Simulation summary

When the reaction NH₃* + Br* → NH₂* + HBr* on Mo(110) precovered with 3.6 Br per nm² (1.12 nm² cell) is calculated with r2SCAN+rVV10//rev-vdW-DF2 (remark: not checked against measurements), the reaction energy relative to isolated adsorbed species, without coadsorbate interactions is 1.68 eV. We ran optB88-vdW//rev-vdW-DF2 on the reaction CHCHCHCHC* + O* → CCHCHCHC* + OH* on the Ru(101̄5) surface (remark: not checked against measurements) and found that its reaction energy relative to isolated adsorbed species, without coadsorbate interactions is -0.38 eV. We ran HSE06-D3(BJ)//r2SCAN+rVV10 on the reaction O-H* + Ta(NMe2)5 → O-Ta(NMe2)4* + HNMe2 (Ta(NMe2)5 = pentakis(dimethylamido)tantalum) at a full inhibitor layer of bis(dimethylamino)dimethylsilane (bound by SiMe2(NMe2)2 + H* → SiC4H12N* + C2H7N; 0.7 per nm²) on model SiOCH: methylated a-SiO₂, 2.8 Si-CH₃ nm⁻², 1.4 OH nm⁻² (1.45 nm² cell) (remark: not checked against measurements; one patch of a glass that a learned potential made; the slab may have a lower form) and found that its energy change of reaction from isolated reactants to adsorbed products is -1.05 eV and its net reaction energy with reactants and products at infinite separation is -0.76 eV.